| compound | space group | theory | result |
|---|---|---|---|
| Ca2FeSi2 | C2/m | r2SCAN | mean Bader charge (Ca) 1.34 e; mean Bader charge (Fe) -0.12 e; mean Bader charge (Si) -1.27 e |
| Sc₃Cu₈Ga | R3m, rhombohedral | r2SCAN | nearest neighbours (Cu–Cu) 2.44 Å; nearest neighbours (Sc–Cu) 2.81 Å; nearest neighbours (Cu–Ga) 2.82 Å |
| 1T-NiTe2 | P-3m1 | r2SCAN+rVV10 | mean Bader basin volume (Ni) 12.5 Å³; mean Bader basin volume (Te) 27.7 Å³ |
| Ti₃InN | Cmcm, orthorhombic | r2SCAN | elastic constant (C11) 290 GPa; elastic constant (C12) 73.1 GPa; elastic constant (C13) 98.8 GPa; elastic constant (C22) 183 GPa; elastic constant (C23) 114 GPa; elastic constant (C33) 257 GPa |
| DyCuOSe | P4/nmm | r2SCAN | electrons per atom (filled shells, Dy 5d) 1.3; band centre from the valence band top (filled shells, Dy 5d) -4.51 eV; electrons per atom (filled shells, Cu 3d) 9.8; band centre from the valence band top (filled shells, Cu 3d) -2.11 eV; electrons per atom (filled shells, O 2p) 4.9; band centre from the valence band top (filled shells, O 2p) -4.16 eV |
| Rb₂ZnGe₂O₆ | C222₁, orthorhombic | r2SCAN | electrons per atom (filled shells, Ge 4p) 1.0; band centre from the valence band top (filled shells, Ge 4p) -3.82 eV; electrons per atom (filled shells, O 2p) 5.1; band centre from the valence band top (filled shells, O 2p) -2.06 eV |
| LuNi | Pnma, orthorhombic | r2SCAN | unscreened plasma energy of free electrons 4.07 eV; least unscreened plasma energy over polarisations 3.05 eV; lowest plasmon 14.32 eV; plasmonic quality −ε1/ε2 at 633 nm 0.22; sunlight absorbed by an opaque piece 39 %; daylight through a 10 nm film 24 % |
| InTaO₃ | C2/m, monoclinic | r2SCAN | electrons per atom (filled shells, O 2p) 4.9; band centre from the valence band top (filled shells, O 2p) -3.88 eV |
| CrRh4Pt | Pmmm | r2SCAN | resistivity times mean free path along worst axis 9.97 ×10⁻¹⁶ Ω m² |
| YbPS₄ | I4₁/acd, tetragonal | HSE06 | calculated band gap 1.39 eV |
| Ba3NpS6 | R-3c | r2SCAN+rVV10 | mean electron mass 3.20 electron masses |
| NbPd₆Sn | P4/mmm, tetragonal | r2SCAN | wavelength (dip in reflectance) 410 nm; reflectance (dip in reflectance) 57 % |